PBE0-D3(BJ)/SMD//B3LYP-D4 with 12 explicit outer waters run on reaction [Ga(C₂H₃O₂)(H₂O)₅]²⁺ ⇌ [Ga(C₂H₃O₂)(OH)(H₂O)₄]⁺ + H⁺ in aqueous solution, ligand, in any protonation state: acetate (remark: the same calculation in ωB97M-V/SMD missed its lab check; the method's mean absolute error on like measurements is 2.2 log units; a structure keeps a stray imaginary mode) finished: ionisation constant pKa at 25 °C = 3.3
r2SCAN-D4/SMD//B3LYP-D4 with no outer waters and a literature proton hydration energy run on loss of H⁺ from [Ni(C₂H₅O₇P₂)(H₂O)₄]⁻ to give [Ni(C₂H₄O₇P₂)(H₂O)₄]²⁻ in aqueous solution, ligand, in any protonation state: 1-hydroxyethane-1,1-diphosphonate (remark: the same calculation in ωB97M-V/SMD missed its lab check; the method's mean absolute error on like measurements is 4.0 log units) finished: ionisation constant pKa at 25 °C = 9.6